{"compound": "monoclinic Mg2ZrTiN4", "space_group": "P2/m", "system": "neutral nitrogen monovacancy (next to 3 Mg, 1 Ti and 2 Zr), 48-atom cell", "method": "r2SCAN", "mean outward shift of the defect site's first shell of neighbours [Å]": 0.071, "largest shift of a host atom [Å]": 0.168}
{"compound": "tetragonal BaNiSnGe2(100)", "space_group": "I4mm", "system": "4.6 Å film", "method": "r2SCAN", "surface energy [J/m2]": 0.68}
{"compound": "A15 Nb3Au", "system": "zirconium substitutional on niobium, 1 in 24", "method": "r2SCAN+D3(BJ)-ATM", "density of states within about 0.4 eV of the Fermi level [states/eV per atom]": 1.113}
{"compound": "GaAsO4", "space_group": "C2221", "system": "(110) surface, 15.0 Å film", "method": "r2SCAN", "surface energy [J/m2]": 0.81}
{"compound": "triclinic Ag8Cu(100)", "space_group": "P-1", "system": "9.4 Å film", "method": "r2SCAN", "mean distance to the nearest neighbour [Å]": 2.749, "distance between the film's outermost nuclei [Å]": 8.608, "shortest distance between two atoms [Å]": 2.699}
{"compound": "rhombohedral LaNiO3", "space_group": "R-3c", "system": "scandium substitutional on nickel, 1 in 8", "method": "r2SCAN+rVV10", "density of states within about 0.4 eV of the Fermi level [states/eV per atom]": 0.109, "spin polarisation near the Fermi level [%]": 92.80, "net spin moment of the cell [μB]": 7, "largest spin moment on one atom [μB]": 1.237}
{"compound": "tetragonal Mo3B2", "space_group": "P4/mbm", "system": "aluminum substitutional on molybdenum (6-fold site), 1 in 18", "method": "MACE-MPA-0 (machine-learned potential)", "substitution energy [eV]": 0.55}
{"compound": "orthorhombic GeSiCSn", "space_group": "I212121", "system": "nitrogen substitutional on carbon, 1 in 8", "method": "PBEsol", "theoretical gap between filled and empty levels [eV]": 0.000}
{"compound": "monoclinic FePt (iron platinum)", "space_group": "C2/m", "method": "r2SCAN", "density of states within about 0.2 eV of the Fermi level [states/eV per atom]": 0.645, "mean Fermi velocity [10⁵ m/s]": 4.236, "spin polarisation near the Fermi level [%]": -58.09, "largest spin moment on one atom [μB]": 3.213, "experiment": "FePt (chemically ordered): ordered moment 2.8 μB (for Fe, neutron diffraction)"}
{"compound": "monoclinic Ga2AlBAs4(010)", "space_group": "Cm", "system": "9.6 Å film", "method": "PBEsol", "surface energy [J/m2]": 0.66}
{"compound": "triclinic Ti4Ta3NbC8", "space_group": "P-1", "system": "boron substitutional on carbon (site 4 of 4), 1 in 16", "method": "r2SCAN", "density of states within about 0.4 eV of the Fermi level [states/eV per atom]": 0.283}
{"compound": "triclinic In3Ga3P4Sb2", "space_group": "P1", "system": "neutral native antimony interstitial, 36-atom cell, from the pure elements", "method": "LDA", "remark": "doubtful: it includes the strain energy of another functional's geometry", "defect formation energy [eV]": 1.42}
{"compound": "orthorhombic Ca2MgAu3Al4", "space_group": "C222", "system": "gallium substitutional on aluminum (site 1 of 3), 1 in 12", "method": "PBEsol", "remark": "doubtful: it relaxed to a cell whose proportions differ from the given one's by over 8%", "substitution energy [eV]": 0.20}
{"compound": "rhombohedral ZrBr2 (zirconium dibromide)", "space_group": "R-3", "system": "(10-11)-oriented surface, 14.5 Å film", "method": "r2SCAN", "mean distance to the nearest neighbour [Å]": 2.677, "distance between the film's outermost nuclei [Å]": 14.04, "shortest distance between two atoms [Å]": 2.627}
{"compound": "monoclinic Cd2Hg3Se3Te2", "space_group": "Cm", "system": "phosphorus substitutional on selenium (site 3 of 3), 1 in 9", "method": "r2SCAN", "theoretical gap between filled and empty levels [eV]": 0.000}
{"compound": "tetragonal NaS (sodium disulfide)", "space_group": "I4/mmm", "method": "PBEsol", "remark": "doubtful", "hole mass (harmonic mean over directions) [m_e]": 1.024}
{"compound": "rhombohedral MgIr2Zn6(11-20)", "space_group": "R-3m", "system": "10.9 Å film", "method": "r2SCAN", "work function [eV]": 3.95}
{"compound": "Sr2Au4AgZn3", "space_group": "P-4m2", "method": "TM", "density of states within about 0.4 eV of the Fermi level [states/eV per atom]": 0.388}
{"compound": "monoclinic In4AlP2As3", "space_group": "Cm", "method": "PET-OMAD-S (machine-learned potential)", "volume [Å³/atom]": 25.9}
{"compound": "orthorhombic BiNO4", "space_group": "Aem2", "method": "LDA", "remark": "doubtful: it includes the strain energy of another functional's geometry", "energy of formation [eV/atom]": -0.91}
{"compound": "tetragonal Np2Pt2In(100)", "space_group": "P4/mbm", "system": "11.4 Å film", "method": "PBEsol", "density of states within about 0.2 eV of the Fermi level [states/eV per atom]": 2.966, "spin polarisation near the Fermi level [%]": 82.53, "largest spin moment on one atom [μB]": 3.949}
{"compound": "rhombohedral CuNi2TeO6", "space_group": "R3", "system": "neutral nickel-on-tellurium antisite defect, 40-atom cell", "method": "PBEsol+U", "density of states within about 0.4 eV of the Fermi level [states/eV per atom]": 0.329, "spin polarisation near the Fermi level [%]": 10.84, "net spin moment of the cell [μB]": 2.953, "largest spin moment on one atom [μB]": 1.736}
{"compound": "orthorhombic Ba2SiS4 (barium thiosilicate)", "space_group": "Ama2", "method": "LDA", "hole mass (harmonic mean over directions) [m_e]": 1.166}
{"compound": "tetragonal Co2Pt3", "space_group": "I4/mmm", "system": "manganese substitutional on cobalt, 1 in 10", "method": "PBEsol", "density of states within about 0.4 eV of the Fermi level [states/eV per atom]": 1.096, "spin polarisation near the Fermi level [%]": -37.41, "net spin moment of the cell [μB]": 25.88, "largest spin moment on one atom [μB]": 3.360}